ordered Hf0.25Zr0.25Ti1.5Pd2InSb (C2); HSE06; directional harmonic mean hole mass ⟨1/m_h*⟩⁻¹: 0.819 m0; ZrTi3Pd4In2Sb2–HfTi3Pd4In2Sb2 mixing energy (C2 endmembers as reference): 0.005 meV atom⁻¹
SnGeSiO6 (P312), (11-20) surface, 9.6 Å film; HSE06; calculated VBM–CBM gap: 3.46 eV
GaMg4Zn, (110) slab, about 12 Å thick, with silicon in place of the outermost gallium; r2SCAN (remark: doubtful); DOS within ~0.2 eV of E_F: 0.311 states/eV per atom
Mo3Nb (R-3m); PET-MAD-S 1.6 (machine-learned potential); formation enthalpy: -0.04 eV/atom
MgLa2MoO6 (R-3), neutral O vacancy, 30-atom cell; PBEsol; DOS within ~0.4 eV of E_F: 0.348 states/eV per atom; spin polarization near the Fermi level: 73.82 %; total spin magnetic moment of the cell: 6.055 Bohr magnetons; largest on-site spin moment: 1.137 Bohr magnetons
Na2SnF6 (P-31m), Mg substituting for Na, 1 in 6; MS-B86bl (remark: doubtful: it includes the strain energy of another functional's geometry); substitutional energy: 0.59 eV
Ga2RhSc3 (P4/mmm), neutral Ga vacancy (V_Ga), 24-atom simulation cell, with respect to the elemental phases; SOGGA (remark: doubtful: it includes the strain energy of another functional's geometry); defect formation energy: 1.73 eV
AgBiMg(110) (F-43m), 11.7-Å-thick slab; LDA (remark: doubtful: it includes the strain energy of another functional's geometry); E_surf: 0.69 J/m^2
CoNi2Si5V(100) (Imm2), 7.6-Å-thick slab; HSE06; work function φ: 4.62 eV
ordered PbSe0.125S0.125Te0.75 (P-1); LDA; formation enthalpy: -0.40 eV/atom
tistarite (O3Ti2), Ge substitutional on Ti (Ge_Ti), on 1 of 16 sublattice sites; v2-sregTM; DOS within ~0.4 eV of E_F: 0.466 states/eV per atom
Cu2LiSe4Ta (P-42m); WC (remark: doubtful); directional harmonic mean hole mass ⟨1/m_h*⟩⁻¹: 0.707 m0